MnFe2B4 (Immm)
functional: DFT (r2SCAN)
current spin polarisation (positive for majority spin): 0.00 %
minimum plasma energy ħω_p over all directions: 2.01 eV
plasma frequency maximized over polarization directions: 3.26 eV
ρλ figure of merit: 21.9 10⁻¹⁶ Ω m²
resistivity–mean free path product along the most favorable axis: 15.7 10⁻¹⁶ Ω m²
ρλ along the worst axis: 34.1 10⁻¹⁶ Ω m²

rhombohedral calcium cadmium oxide CaCdO2(10-14) slab (R-3m)
functional: DFT (r2SCAN)
surface formation energy: 0.8 J m-2

monoclinic VO2F (Cc)
functional: hybrid DFT (HSE06)
calculated smallest direct band-gap energy Eg,dir: 2.98 eV

rhombohedral Co4Ge3Sb6Te3(11-20) slab (R-3), non-spin-polarized
functional: DFT (r2SCAN)
remark: may be polar
surface formation energy: 0.9 J m-2